First-principles data

At the HSE level, RuGeSi (space group P4/nmm) (remark: doubtful: it includes the strain energy of another functional's geometry) shows an E_f of -0.41 eV per atom. At the HSE level, Al4Zr3O12 (aluminum zirconium oxide) (space group R-3) shows an E_f of -3.30 eV per atom. According to GGA-PBEsol, K2CdGeSe4 (space group I-42m) has an E_f of -0.79 eV per atom. At the GGA-PBEsol level, Ba4Ru4AsP3 (space group I4mm) shows an E_f of -0.85 eV per atom.